Calculated properties

An In atom (bonded to 5 O; 2.97 Å from the defect) at an O vacancy holding one H (charge -1; as H on metal; the missing O was bonded to 2 In and 2 Ga; nearest metals Ga at 2.1 Å, In at 2.4 Å, Ga at 2.4 Å, In at 2.8 Å and In at 3.2 Å) in a-InGaZnO4 model prepared by cooling at 270 K/ps was studied in DFT-r2SCAN (remark: not checked against measurements; a learned potential made the glass; it may ionize in a larger cell; metals trap two of the electrons, and in HSE06 such forms are almost never as stable as charge +1; includes a lasting rearrangement of the glass; without the cell's charged background, about 0.2 eV higher per unit of positive charge; with the core hole its sign may differ), where its In 1s binding energy shift without final-state effects, relative to the In average in the defect-free film equals -0.08 eV and its In 1s binding energy shift in the initial-state approximation, relative to the same atom without the defect equals -0.19 eV.

Within ωB97M-V//r2SCAN+rVV10, an inhibitor layer of methanethiol (bound by MeSH + OH* → CH3S* + H2O) on a-Al2O3 (7.2 OH/nm²) (1.11 nm² supercell) (remark: r2SCAN+rVV10 missed its lab check on layers' densities and losses; one patch of a glass that a learned potential made; the full layer is unfavourable at 200 °C and 100 Pa; the slab has a lower form) is found to have a reaction energy per added molecule from 3.6 to 4.5 per nm² of 0.34 eV and a reaction energy per added molecule from 4.5 to 5.4 per nm² of 0.67 eV.

single Cu atom on freestanding 1T-PtSe2 monolayer with two Se vacancies at nearest sites on opposite faces was studied in HSE06+rVV10 on r2SCAN+rVV10 geometries (remark: the same calculation in r2SCAN+rVV10 missed its lab check; may not be converged), where its relative energy of the permeation transition state (reference: isolated atom) equals -2.65 eV and its transition-state energy of through-layer migration, adatom on the pristine layer as reference equals -0.93 eV.

an antipolar o-HfO2 (001) film (Pbca, freestanding, 6 cation layers thick) (top and bottom surfaces each with 2 O swapped for as many NH per 52 Å², Miller indices of the 10.0 × 5.2 × 5.0 Å cell) was studied in r2SCAN+rVV10 (remark: not checked against measurements; sensitive to the arrangement of H; the k-mesh can miss a band edge), where its E_vac − E_CBM(bulk) averaged over both faces equals 1.90 eV.

A surface Y atom (bonded to 6 O; 1.0 Å below the surface's top heavy atom; one of 4 alike) of C-type (bixbyite) Y2O3(111) without adsorbates was studied in r2SCAN on r2SCAN+rVV10 geometries, where its ground-state q_Bader(Y) equals 2.19 e, its Bader charge on Y in the core-hole state, including the charge of the hole equals 2.51 e and its max–min spread in initial-state Y 3d5/2 chemical shifts among like atoms equals 0.09 eV.

An ordered alloy with Ti on 1 of 16 Si sites in Si in Fd-3m (neutral Si15Ti cell of symmetry F-43m, in shear on (111) along [11-2], other stresses relaxed) was studied in DFT-r2SCAN (remark: the structure may change to another form before the highest stress), where its strain normal to the shear plane at 28% shear strain equals -1.9 %.

Within DFT-r2SCAN, interstitial Cl in anatase TiO2 in I41/amd (in the lowest form on its migration path) (remark: a rival form or path lies close; not checked against measurements) is found to have a relaxation volume of the defect with charge +1, electron chemical potential at the VBM of 12.9 Å³ and a relaxation volume (charge state +1, electron reservoir at the CBM) of 12.4 Å³.

The etch step *MoOCl2 + *Cl → MoOCl3(g) (the Mo is an adatom, and takes Cl from the terrace) on Mo(110) with 3.6 Cl/nm² on the terrace (1.12 nm² surface cell) was studied in r2SCAN+rVV10 (remark: not checked against measurements; a structure isn't fully relaxed), where its reaction energy to the adsorbed product in its lowest form found equals 0.54 eV.

An O atom (bonded to 2 In and 1 Zn; 3.21 Å from the defect) at an O vacancy (charge 0; the missing O was bonded to 3 In; nearest metals In at 1.8 Å, In at 1.9 Å, In at 2.7 Å, Zn at 3.0 Å and Zn at 3.3 Å) in amorphous ternary oxide containing indium and zinc in a mole ratio of 1 to 1 was studied in HSE06 on r2SCAN geometries (remark: such values missed their lab check; a learned potential made the glass), where its NQCC C_Q for ¹⁷O equals 3.99 MHz.

C in Fd-3m (in biaxial tension in (111), equal strains in the plane, free along its normal) was studied in HSE06 on r2SCAN geometries (remark: on a coarse k-mesh that may miss the band edges), where its band-gap energy at the highest point of the r2SCAN stress–strain curve equals 2.35 eV.

A Zn atom (bonded to 5 O; 3.90 Å from the defect) at an O vacancy holding one H (charge -1; as H on metal; the missing O was bonded to 3 In; nearest metals In at 1.8 Å, In at 2.0 Å, In at 2.5 Å, Zn at 2.6 Å and In at 3.6 Å) in a-InGaZnO (In:Ga:Zn = 3:1:1) was studied in HSE06 on r2SCAN geometries (remark: such values missed their lab check; a learned potential made the glass; metals trap two of the electrons, and in HSE06 such forms are almost never as stable as charge +1), where its ⁶⁷Zn quadrupolar coupling constant C_Q equals 27.8 MHz.

Within r2SCAN-D4//ωB97X-D3(BJ), the gas-phase dissociation SiI(NMe2)3 → SiI(NMe2)2 + NMe2 (remark: not checked against measurements) is found to have a dissociation energy at 0 K of 3.69 eV.